First-principles data

r²SCAN+rVV10 run on rearranged form of fluorinated α-Al2O3(1-102), with terminal F and bridging F, after adsorbing 3.3 HF per nm², surface area of 1.22 nm² per cell (remark: a rebuilt layer, which a real surface needn't reach; from a provisional projection) finished: mean ICOHP of the intact back bonds to Al before the modification (surface F bonded to 1 H of the added atoms) = -4.70 eV, mean ICOHP of the intact back bonds to Al after the modification (surface F bonded to 1 H of the added atoms) = -5.69 eV